Computed values

Compound  Space group  Method  Field gradient Vzz (Te) [×10²¹ V/m²]  Field gradient's asymmetry (Te)
Mg3TeO6  R3  r2SCAN meta-GGA  -0.36  0.00